First-principles data

When As on N's site in β-Si3N4 (P63/m) (6h N site, neutral, As relaxed off the site, 1e20 defects/cm³, 300 K, relaxation-time approximation) is calculated with PBEsol (partly with r2SCAN force constants) + T-matrix and Boltzmann transport (remark: the same calculation in r2SCAN missed its lab check; may not be converged in the phonon mesh; this method makes the pure crystal's conductivity far too high), the phonon frequency at 50% thermal conductivity accumulation is 3.6 THz and the phonon mean free path at 50% cumulative thermal conductivity is 65 nm.

We ran ωB97M-V/SMD//B3LYP-D4 on the aqueous oxidation of the Ge-Si bond of GeH2-Si on an edge of a ten-atom cage cut from silicon and capped with H, as on a (100) face, with Si elsewhere (a cluster model of SiGe) by HO2⁻ (stepwise oxidative pathway, 1 M etchant, 3 added explicit waters) (remark: this method missed its lab check; ωB97M-V's barriers for Ge and SiGe are far above those from measured etch rates) and found that its largest free energy barrier at 25 °C measured from the reactants or any preceding minimum is 56.4 kJ/mol, its log10 of the pseudo-first-order Eyring rate constant per bond in s⁻¹ at 25 °C and 1 mol/L etchant is 2.9 and its log10 of the bimolecular Eyring rate constant per bond (L mol⁻¹ s⁻¹, 25 °C, dilute limit) is 2.9.

We ran rev-vdW-DF2//r2SCAN+rVV10 on the reaction Si(nBu)(OH)3 → C4H11O3Si* + H* (by O-H scission; Si(nBu)(OH)3 = butyltrihydroxysilane) on amorphous HfO2 with 6.7×10¹⁴ OH/cm² (1.19 nm² supercell) (remark: r2SCAN+rVV10 missed its lab check on barriers; one patch of a glass that a learned potential made; other bonds change too) and found that its activation barrier from the adsorbed state is 0.25 eV and its energy of the transition state with respect to the separated reactants is -1.39 eV.

We ran ωB97M-V//ωB97X-D3(BJ) on the gas-phase dissociation GeMe2Br → GeMeBr + CH3 (remark: not checked against measurements) and found that its ΔE_diss(0 K) is 1.68 eV.

We ran DFT-HSE06 on Cu adsorbed on free-standing single-layer 2H-MoTe2 (remark: the same atoms are lower as another defect; not checked against measurements) and found that its neutral defect formation energy referenced to fcc Cu is 2.03 eV.

When the gas-phase dissociative electron attachment e⁻ + BH2(OtBu) → BH(OtBu)⁻ + H is calculated with PBE0-D3(BJ)//ωB97X-D3(BJ) (remark: not checked against measurements), the E_th (thermochemical, 0 K) is 4.29 eV.

When a vacuum-separated Hf0.5Zr0.5O2 (011) slab containing 8 cation planes and constructed from the non-centrosymmetric orthorhombic structure (space group Pca2_1) (spontaneous polarization along c, Hf/Zr/Hf/Zr plane sequence, 4 H2O/37 Å² adsorbed on each face, 1 H⁺/37 Å² shifted from the + face to the − face) is calculated with r2SCAN+rVV10 (remark: not checked against measurements), the effective coordination number (ECN) in cation layer 7, counting from the positively polarised face is 6.8 and the effective coordination number (ECN) in cation layer 8, counting from the positively polarised face is 6.3.

When an H atom (neighbours In at 1.75 Å (which has 3 O); nearest O at 2.96 and 3.03 Å) at an O vacancy holding one H (charge +1; as H on metal; the missing O was bonded to 2 In and 1 Zn; nearest metals In at 2.1 Å, Zn at 2.5 Å, In at 2.6 Å, Zn at 2.9 Å and Zn at 3.7 Å) in amorphous InGaZnO4 of low density (4.75 g/cm³) is calculated with HSE06 on r2SCAN geometries (remark: such values missed their lab check, which had only other elements; a learned potential made the glass), the quadrupolar coupling C_Q(²H) is 0.063 MHz and the electric field gradient asymmetry parameter is 0.01.

We ran rev-vdW-DF2 on Rh(acac)3 adsorbed on Rh(211) (acac: acetylacetonate) (remark: this method missed its lab check on binding energies) and found that its harmonic Gibbs free energy of adsorption at 10 Pa and 200 °C is -1.19 eV, its harmonic Gibbs free energy of adsorption at 10 Pa and 300 °C is -0.84 eV and its harmonic Gibbs free energy of adsorption at 10 Pa and 400 °C is -0.50 eV.

When wz-GaN with a cation-site Lu concentration of 16.7% ((0001) film, +2% epitaxial strain, one Ga40Lu8N48 SQS supercell) is calculated with r2SCAN+rVV10 (remark: not checked against measurements), the longitudinal sound velocity v_33^D is 6.50 km s⁻¹.

We ran PBEsol on r2SCAN geometries on Pt on Ta's site in amorphous Ta4N5 (mean over sites) (remark: not checked against measurements; a learned potential made the glass; other atoms move most in some hops; some hops don't start from their lowest state; sites were chosen for an easy hop of the host's atom) and found that its migration barrier into a neighboring Ta vacancy is 1.04 eV.

We ran PBEsol ΔSCF on r2SCAN+rVV10 geometries on a C atom (in C2H5S; bonded to 3 H and C) of the adsorbed product of the step OH* + EtSH → SEt* + H2O on hexagonal La2O3(0001) hydroxylated to 10.0 OH groups/nm² (surface coverage 0.83 nm⁻²) (remark: not checked against measurements; one of several forms of this termination; the surface is metastable, as it has a lower form; the product may have lower forms; a little less sure, as it converged slowly) and found that its binding-energy shift of the C 1s photoelectron peak relative to C attached to 3 H and one C in gaseous ethanethiol is -1.70 eV.

We ran r2SCAN+rVV10 on a surface Si atom (bonded to 3 O, and to F of the adsorbate; 1.5 Å below the adsorbate-free surface's top heavy atom) beside reacted F2 (split into 2 × F (on Si)) on dried amorphous SiO2, with strained, exposed Si and 1.4 free OH per nm² (coverage 0.69 per nm²) (remark: one small patch, and a learned potential made the glass; the surface is metastable, as it has a lower form; other products may be lower) and found that its d_min(Si–O) is 1.63 angstrom, its d_max(Si–O) is 1.66 angstrom and its length of the Si-F bond to the adsorbed species is 1.57 angstrom.

We ran DFT-PBEsol on wz-AlN with a cation-site Lu concentration of 25% (zero stress, one Al36Lu12N48 special quasirandom structure (SQS)) (remark: the same calculation in r2SCAN+rVV10 missed its lab check) and found that its k_t^2 is 14.5 %.

When interstitial H next to interstitial O in diamond cubic Si (Fd-3m) (charge -1, Cs symmetry, local vibrational mode: the highest of 5, mainly a stretch of Si-H) is calculated with DFT-r2SCAN, the fraction of the mode's kinetic energy localized on the defect's H atom is 0.98, the kinetic energy fraction of the mode localized on a Si neighbor at 1.63 Å from the defect H is 0.02 and the angular deviation from ⟨111⟩ of the motion of the hydrogen atom in the defect is 0 °.

We ran r2SCAN+rVV10 on wurtzite Al0.67Sc0.33N with Gd on 4.17% of the cation sites (stress-free, one quasi-random Al30Sc16Gd2N48 cell) and found that its mean Z* of Al normal to the c axis is 2.65 e, its Z*_33(Al), mean, with axis 3 along c is 2.75 e, its mean Z* of Sc normal to the c axis is 3.02 e, its Z*_33(Sc), mean, with axis 3 along c is 3.27 e, its mean Z* of Gd normal to the c axis is 3.21 e and its Z*_33(Gd), mean, with axis 3 along c is 3.37 e.